Calculated properties

- ferroelectric o-phase (Pca21) ZrO2 (111) layer between two grounded Ru (0001) contacts, 6 cation planes thick, hcp Ru strained to fit the film, abrupt single-domain model, polarization counted from cubic fluorite, with 1/2 F added for each outermost cation at its top interface, polarized away from the top interface: RPBE on r2SCAN+rVV10 geometries (remark: not checked against measurements; includes any change in the interface's reconstruction) energy change from the stoichiometric interface (relative to F2 at 0 K, uncorrected) -3.00 eV per F added
- FE Hf0.5Zr0.5O2(111) (Pca2_1) between (111)-oriented iridium plates with no voltage across them, 6 cation planes thick, ordered alloy, fcc Ir strained to fit the film, abrupt single-domain model, polarization counted from cubic fluorite, with 1/2 F added for each outermost cation at its top interface, polarized toward the top interface: PBEsol on r2SCAN+rVV10 geometries (remark: not checked against measurements; includes any change in the interface's reconstruction) energy change from the stoichiometric interface (relative to F2 at 0 K, uncorrected) -3.01 eV per F added
- a shorted capacitor of polar (Pca21) Hf0.5Zr0.5O2 (111) between Rh(111) electrodes, 6 cation planes thick, ordered alloy, fcc Rh strained to fit the film, abrupt single-domain model, polarization counted from cubic fluorite, with 1/2 F added for each outermost cation at its top interface, polarized toward the top interface: PBEsol on r2SCAN+rVV10 geometries (remark: not checked against measurements; the film became distorted at an interface; includes any change in the interface's reconstruction) energy change from the stoichiometric interface (relative to F2 at 0 K, uncorrected) -3.00 eV per F added
- (001)-oriented polar orthorhombic HfO2 (space group Pca2_1) between short-circuited titanium-terminated TiN(111) electrodes, 8 cation planes thick, rock-salt TiN strained to fit the film, abrupt single-domain model, polarization counted from cubic fluorite, with 1/2 F added for each outermost cation at its top interface, polarized away from the top interface: spin-polarized r2SCAN+rVV10 on geometries relaxed without spin (remark: not checked against measurements; includes any change in the interface's reconstruction) energy change from the stoichiometric interface (relative to F2 at 0 K, uncorrected) -4.82 eV per F added